When the reaction H(g) + Cl* → HCl(g) (abstraction by a radical) at a surface Si atom on chlorine-covered silicon (001)-2×1 surface with its in-plane lattice parameter changed by −3.0% (periodic surface cell, 2.22 nm²) is calculated with RPBE//r²SCAN+rVV10 (remark: r2SCAN+rVV10 missed its lab check on barriers), the forward reaction barrier from the adsorbed state is 0.21 eV, the apparent activation energy (TS relative to the separated reactants) is 0.25 eV, the activation energy of the reverse reaction starting from the adsorbed products is 0.97 eV and the energetic span of the reaction path, desorption included (largest rise from any state to a later one) is 0.25 eV.

We ran HSE06-D3(BJ)//r²SCAN+rVV10 on the reaction O-[C4H12NSi]* + MoCl5 → O-MoCl4* + [C4H12NSi]Cl at a full inhibitor layer of bis(dimethylamino)dimethylsilane (bound by SiMe2(NMe2)2 + H* → SiC4H12N* + C2H7N; 0.7 per nm²) on methylated amorphous SiO2 (a model of SiOCH), with 2.8 Si-CH3 and 1.4 OH per nm² (1.45 nm² cell) (remark: not checked against measurements; its electronic state is in doubt; one patch of a glass that a learned potential made; the adsorbed precursor is ionized, so this holds only at about one per cell; the slab may have a lower form) and found that its transition-state energy relative to the adsorbed state is 2.97 eV.

We ran rev-vdW-DF2//r²SCAN+rVV10 on the reaction SiH4(g) → SiH3* + H* (dissociative adsorption) at the two atoms of one dimer (bare Ge and bare Ge) on adsorbate-free Si0.5Ge0.5(001)-(2×1) with its in-plane lattice constrained to that of Si (−2.0%) (periodic surface cell, 2.36 nm²) (remark: r2SCAN+rVV10 missed its lab check on barriers; one random arrangement of the alloy) and found that its forward reaction barrier from the adsorbed state is 0.72 eV, its apparent activation energy (TS relative to the separated reactants) is 0.45 eV, its ΔE‡_rev is 1.62 eV and its maximum uphill energy along the reaction pathway, from any state to any later one is 0.72 eV.

We ran ωB97M-V//r²SCAN+rVV10 on the reaction RuCpEt(CO)2 → RuC9H10O2* (in which the surface's Si-N bond parts; RuCpEt(CO)2 = dicarbonyl(cyclopentadienyl)(ethyl)ruthenium) on a-Si3N4 with 4.3 NH2/nm² and 4.3 NH/nm² (simulation cell cross-section 1.16 nm²) (remark: r2SCAN+rVV10 missed its lab check on barriers; its edge-sharing tetrahedra may be unusually reactive; one patch of a glass that a learned potential made; the slab has a lower form) and found that its transition-state energy relative to the adsorbed state is 1.31 eV and its apparent barrier (transition state vs. separated reactants) is 0.44 eV.